Computed values

| crystal | symmetry | system | functional | result | experiment |
|---|---|---|---|---|---|
| cubic perovskite AgTaO₃ | - | - | GW (G0W0 from LDA) | calculated direct band gap 4.039 eV | - |
| tetragonal ordered In₀.₅Al₀.₅Sb | #115 | at 2 GPa | DFT (LDA) | unit cell dimension a 4.377 angstrom; cell parameter along the c axis 6.168 angstrom; ρ_calc 5.414 g/cm³; average nearest-neighbor distance 2.650 angstrom; shortest Al nearest-neighbour distance 2.622 angstrom; longest Al bond length in the first coordination shell 2.622 angstrom | - |
| Rb2MoO4 | C2/m | +2.25% uniaxial strain along [100], other dimensions held | DFT (PBEsol) | average nearest-neighbor distance 2.076 angstrom; shortest Rb nearest-neighbour distance 2.821 angstrom; longest Rb bond length in the first coordination shell 3.284 angstrom | - |
| L10 TiGa | - | +2.4% biaxial strain in the (001) plane, other dimensions held | DFT (PBEsol) | average nearest-neighbor distance 2.805 angstrom; shortest Ga nearest-neighbour distance 2.805 angstrom; longest Ga bond length in the first coordination shell 2.843 angstrom | - |
| tetragonal Ca₂CdSnS₄ | #123 | - | PET-OMAD-S (machine-learned potential) | K_0 63 GPa | - |
| hexagonal H₄NF | #186 | - | DFT (PBEsol) | average high-frequency dielectric constant 1.781; mean long-wavelength refractive index 1.335; birefringence (n_e − n_o) 0.001 | refractive index 1.315 (solid, at 589 nm, hexagonal) |
| Zn7S4Se3 | R3m | R3m order with 14% unlike pairs | DFT (r2SCAN) | V/N 20.9 Å³ per atom | - |
| Cs2Pb2Cl3Br3 | P-4m2 | +2% biaxial strain in the (001) plane | DFT (PBEsol) | m_e* 0.26 m_0 | - |
| 3R-MoS₂ | #160 | -2% biaxial strain in the (0001) plane | HSE06@PBE | calculated direct band gap 2.706 eV | - |
| orthorhombic MnFe₇B₄ | #35 | -1.2% biaxial strain in the (001) plane | DFT (PBEsol) | V/N 8.4 Å³ per atom | - |
| rhombohedral SnGeSi₁₂ | #160 | - | GFN1-xTB (tight binding) | V/N 22.7 Å³ per atom | - |
| alpha-NaAlO2 | R-3m | +1.2% biaxial strain in the (0001) plane | PBE+D3 | m_e* 0.38 m_0 | - |